Simulation summary

IrF3(11-20) surface (#167), 4.9 Å thin film by r2SCAN+SOC -> electron affinity 5.85 eV
In2AlNAs2 (I-4m2), (100) surface, 5.9 Å film by r2SCAN+D3(BJ) -> electron affinity 4.54 eV
BaCu2Se2(11-20) surface (#164), 4.2 Å thin film by GGA-PBEsol -> electron affinity 2.26 eV
Hf2PtS3Se3 (Cm), sheet, 1 layer by HISS -> electron affinity 4.52 eV
Li2AcBS4(100) surface (#121), 15.8 Å thin film by r2SCAN+D3(BJ)-ATM -> electron affinity 3.99 eV
Mg2Cd3S4Te (R3m), (11-20) surface, 8.3 Å film by r2SCAN+rVV10 -> electron affinity 3.91 eV
RhPoBr, neutral Br vacancy (V(Br)) in a sheet, 36-site supercell by r²SCAN -> electron affinity 4.25 eV
SrMgZn2F8(010) surface (#65), 10.6 Å thin film by HISS -> electron affinity 2.16 eV
Sb3AsS6, Se-on-S substitution (Se(S)) (site 4 of 6) in a sheet, substituted fraction x = 1/18 by HISS (remark: doubtful: it relaxed to a cell whose proportions differ from the given one's by over 8%) -> electron affinity 4.02 eV
BiSb2GaTe6 (#8), 2D sheet, number of layers: 3 by rVV10 (remark: doubtful) -> electron affinity 4.68 eV
SnHg3Se4(100) surface (#121), 6.3 Å thin film by HSE -> electron affinity 3.81 eV
La4SSe5 (Immm), (100) surface, 4.3 Å film by HSE -> electron affinity 2.73 eV
InAl4P4As(11-20) surface (#160), 4.0 Å thin film by HSE -> electron affinity 3.47 eV
W2Mo3S2Se8, 2D sheet by r²SCAN -> electron affinity 3.99 eV
SiAs2, neutral Si vacancy (V(Si)) (site 2 of 2) in a sheet, 48-site supercell by HISS -> electron affinity 4.79 eV
LiO(11-20) surface (#187), 7.8 Å thin film by GGA-PBEsol -> electron affinity 2.65 eV
AgAuCl4, 2D sheet by HISS -> electron affinity 5.37 eV
CaMgS2, (001)-oriented film, thickness ≈ 8 Å, indices referred to the ordered cell, Cd substituted for the outermost Mg by GGA-PBEsol -> electron affinity 2.97 eV
In2AlNP2(010) surface (#44), 3.9 Å thin film by HISS -> electron affinity 3.48 eV
BaAlSiF(100) surface (#129), 16.8 Å thin film by HISS -> electron affinity 3.12 eV
MgZrN2, (001)-oriented film, t_film ≈ 11 Å, surface ∥ parent {11-20}_hex by rev-vdW-DF2 -> electron affinity 2.43 eV
Ag2ZrCl6(10-11) surface (#148), 10.9 Å thin film by r²SCAN -> electron affinity 4.31 eV
TlCuS (P4/nmm), sheet, 1 layer by r2SCAN+SOC -> electron affinity 2.54 eV
SrSn2As2(11-20) surface (#166), 8.4 Å thin film by HSE -> electron affinity 3.46 eV
CoFCl (#11), 2D sheet, number of layers: 2 by sX-LDA -> electron affinity 2.73 eV
In2Ga6Se7S (#8), 2D sheet, number of layers: 1 by r2SCAN+D3(BJ) -> electron affinity 3.75 eV
Ga2NP, (110)-oriented film, thickness ≈ 9 Å, indices referred to the ordered cell, As substituted for the outermost P by r2SCAN-L -> electron affinity 3.81 eV
SbSeCl (#12), 2D sheet, number of layers: 4 by r2SCAN+D3(BJ)-ATM -> electron affinity 4.85 eV
Li2BaAs2(100) surface (#139), 13.5 Å thin film by GGA-PBEsol -> electron affinity 2.83 eV
SnTeS4 (#12), 2D sheet, number of layers: 5 by rVV10 -> electron affinity 5.56 eV
Y2CN2O2 (P-3m1), (11-20) surface, 7.4 Å film by r²SCAN -> electron affinity 1.25 eV
Cu2HgSiSSe3(010) surface (#8), 8.0 Å thin film by GGA-PBEsol -> electron affinity 4.42 eV